Computed values

rhombohedral CuSiAsSe (space group R3m) / SevenNet-0 (machine-learned potential) / lowest zone-center optical phonon frequency (negative if imaginary) 60.24 cm⁻¹
9R-ZnS (space group R3m) / HSE06 / computed smallest valence-to-conduction band gap at the same k-point 3.337 eV; vs observed: ZnS (zincblende, F-43m): band gap = 3.68 eV (300 K)
tetragonal VZrAs (space group I4/mmm) / PBEsol+DMFT / maximum long-time d-shell magnetic moment in the paramagnetic phase 0.211 Bohr magnetons / maximum equal-time d-shell moment 1.816 Bohr magnetons / quasiparticle mass renormalisation 1.181
trigonal NbTaHfC3 (space group P3m1), +2.4% (11-20) biaxial strain / PBEsol / λ 0.666 / mean free path l_e of conduction electrons at 300 K 4.775 nm